We ran optB88-vdW on rev-vdW-DF2 geometries on an ordered monolayer of the carboxylic acid C3H6O2 (R-COOH → RCOO* + H*, R = ethyl, H* on a surface anion) on pristine anatase TiO<sub>2</sub>(101) (3.45 molecules/nm², 2 per cell) (remark: not checked against measurements) and found that its grafting energy per molecule from the vapour onto the ungrafted surface (favourable when negative) is -1.59 eV.
When an ordered monolayer of the phosphonic acid C6H7O3P (R-PO(OH)2 → RPO3H* + ½ H2, R = phenyl) on (110) face of bare tungsten (4.72 molecules/nm², 2 per cell) is calculated with r²SCAN+rVV10 on rev-vdW-DF2 geometries (remark: not checked against measurements), the grafting energy per molecule from the vapour onto the ungrafted surface (favourable when negative) is -3.46 eV and the work function of the surface without the monolayer is 5.02 eV.
When an ordered monolayer of the thiol C18H38S (R-SH → RS* + ½ H2, R = octadecyl) on pristine TiN(100) (3.74 molecules/nm², 1 per cell) is calculated with r²SCAN+rVV10 on rev-vdW-DF2 geometries (remark: not checked against measurements), the grafting energy per molecule from the vapour onto the ungrafted surface (favourable when negative) is -2.75 eV and the work function of the surface without the monolayer is 2.80 eV.
We ran rev-vdW-DF2 on an ordered monolayer of the carboxylic acid C12H25NO2 (R-COOH → RCOO* + ½ H2, R = 11-aminoundecyl) on bare Cu(111) (4.55 molecules per nm², 1 per cell) (remark: not checked against measurements) and found that its grafting energy per molecule from the vapour onto the ungrafted surface (favourable when negative) is -1.59 eV, its monolayer formation energy per unit area from the uncoated surface and the gas (negative if favourable) is -7.2 eV/nm² and its work function of the surface without the monolayer is 5.06 eV.
When an ordered monolayer of the carboxylic acid C13H10O2 (R-COOH → RCOO* + H*, R = biphenyl-4-yl, H* on a surface anion) on bare monoclinic WO3(001) (1.84 molecules per nm², 1 per cell) is calculated with rev-vdW-DF2 (remark: not checked against measurements; protons moved, so the layer isn't quite the equation's product), the grafting energy per molecule from the vapour onto the ungrafted surface (favourable when negative) is -1.65 eV and the monolayer formation energy per unit area from the uncoated surface and the gas (negative if favourable) is -3.0 eV/nm².
We ran rev-vdW-DF2 on an ordered monolayer of the thiol C18H38S (R-SH → RS* + H*, R = octadecyl, H* on a surface anion) on pristine (-111) facet of monoclinic-phase ZrO<sub>2</sub> (4.51 molecules/nm², 2 per cell) (remark: not checked against measurements; protons moved, so the layer isn't quite the equation's product) and found that its grafting energy per molecule from the vapour onto the ungrafted surface (favourable when negative) is -2.53 eV and its monolayer formation energy per unit area from the uncoated surface and the gas (negative if favourable) is -11.4 eV/nm².
We ran BEEF-vdW on rev-vdW-DF2 geometries on an ordered monolayer of the aminosilane C22H49NSi (O-H* + R-SiMe2(NMe2) → O-SiMe2R* + HNMe2, R = octadecyl) on 4H-SiC(0001), with one OH on each top Si atom (2.04 molecules/nm², 1 per cell) (remark: not checked against measurements; on the hexagonally stacked one of this polytype's two terraces) and found that its grafting energy per molecule from the vapour onto the ungrafted surface (favourable when negative) is -1.22 eV.
We ran rev-vdW-DF2 on an ordered monolayer of the phosphonic acid C12H24F3O3P (R-PO(OH)2 → RPO3H* + ½ H2, R = 12,12,12-trifluorododecyl) on bare Mo(110) (4.77 molecules per nm², 1 per cell) (remark: not checked against measurements) and found that its grafting energy per molecule from the vapour onto the ungrafted surface (favourable when negative) is -3.80 eV, its monolayer formation energy per unit area from the uncoated surface and the gas (negative if favourable) is -18.1 eV/nm² and its work function of the surface without the monolayer is 4.83 eV.
We ran optB88-vdW on rev-vdW-DF2 geometries on an ordered monolayer of the carboxylic acid C9H18O2 (R-COOH → RCOO* + ½ H2, R = octyl) on (0001) face of bare ruthenium (3.97 molecules/nm², 1 per cell) (remark: not checked against measurements) and found that its grafting energy per molecule from the vapour onto the ungrafted surface (favourable when negative) is -2.25 eV.
When an ordered monolayer of the carboxylic acid C12H22O2 (R-COOH → RCOO* + H*, R = undec-10-enyl, H* on a surface anion) on pristine (-111) facet of monoclinic-phase HfO<sub>2</sub> (2.29 molecules/nm², 1 per cell) is calculated with r²SCAN+rVV10 on rev-vdW-DF2 geometries (remark: not checked against measurements), the grafting energy per molecule from the vapour onto the ungrafted surface (favourable when negative) is -3.60 eV.
When an ordered monolayer of the thiol C6H5F9S (R-SH → RS* + ½ H2, R = 1H,1H,2H,2H-perfluorohexyl) on (111) face of bare silver (2.32 molecules/nm², 1 per cell) is calculated with r²SCAN+rVV10 on rev-vdW-DF2 geometries (remark: not checked against measurements; without the metal adatoms that real thiolates bind), the grafting energy per molecule from the vapour onto the ungrafted surface (favourable when negative) is -1.43 eV.
When an ordered monolayer of the sulfonic acid C18H38O3S (R-SO3H → RSO3* + ½ H2, R = octadecyl) on (0001) face of bare cobalt (3.81 molecules/nm², 1 per cell) is calculated with rev-vdW-DF2 (remark: not checked against measurements), the grafting energy per molecule from the vapour onto the ungrafted surface (favourable when negative) is -2.61 eV, the monolayer formation energy per unit area from the uncoated surface and the gas (negative if favourable) is -9.9 eV/nm² and the work function of the surface without the monolayer is 5.22 eV.
We ran rev-vdW-DF2 on an ordered monolayer of the silanetriol C6H8O3Si (O-H* + R-Si(OH)3 → O-Si(OH)2R* + H2O, R = phenyl) on hydroxylated α-Al<sub>2</sub>O<sub>3</sub>(0001) (15.3 bridging OH/nm²) (5.11 molecules/nm², 2 per cell) (remark: not checked against measurements; the silanes aren't cross-linked) and found that its grafting energy per molecule from the vapour onto the ungrafted surface (favourable when negative) is 0.31 eV and its monolayer formation energy per unit area from the uncoated surface and the gas (negative if favourable) is 1.6 eV/nm².
We ran r²SCAN+rVV10 on rev-vdW-DF2 geometries on an ordered monolayer of the alkene C4H8 (Si-H* + R-CH=CH2 → Si-CH2CH2R*, R = ethyl) on Si(111) with every atop Si site capped by one H atom (3.91 molecules/nm², 2 per cell) (remark: not checked against measurements) and found that its grafting energy per molecule from the vapour onto the ungrafted surface (favourable when negative) is -1.63 eV.
When an ordered monolayer of the carboxylic acid C13H26O2 (R-COOH → RCOO* + ½ H2, R = dodecyl) on (111) face of bare gold (5.49 molecules/nm², 2 per cell) is calculated with BEEF-vdW on rev-vdW-DF2 geometries (remark: not checked against measurements; without the herringbone reconstruction), the grafting energy per molecule from the vapour onto the ungrafted surface (favourable when negative) is 0.06 eV and the work function of the surface without the monolayer is 5.37 eV.
We ran r²SCAN+rVV10 on rev-vdW-DF2 geometries on an ordered monolayer of the aminosilane C16H34F3NSi (O-H* + R-SiMe2(NMe2) → O-SiMe2R* + HNMe2, R = 12,12,12-trifluorododecyl) on α-cristobalite SiO<sub>2</sub>(101) slab with a single-silanol surface coverage of 4.9 per nm² (2.45 molecules/nm², 2 per cell) (remark: not checked against measurements) and found that its grafting energy per molecule from the vapour onto the ungrafted surface (favourable when negative) is -1.72 eV.
We ran optB88-vdW on rev-vdW-DF2 geometries on an ordered monolayer of the thiol C8H18S (R-SH → RS* + H*, R = octyl, H* on a surface anion) on bare wurtzite ZnO(10-10) (2.98 molecules/nm², 1 per cell) (remark: not checked against measurements) and found that its grafting energy per molecule from the vapour onto the ungrafted surface (favourable when negative) is -2.81 eV.